DFT results

Calculations on the reaction OH* + ethanedithiol → C2H5S2* + H2O (ethanedithiol = 1,2-ethanedithiol) on a-HfO₂ (6.7 OH/nm²) (1.19 nm² of surface per supercell) with HSE06-D3(BJ)//r²SCAN+rVV10 (remark: not checked against measurements; one patch of a glass that a learned potential made; the product isn't quite the equation's) yield a reaction energy before product desorption, relative to the separated reactants of -0.84 eV and a reaction energy to the fully separated products, referenced to the separated reactants of -0.46 eV.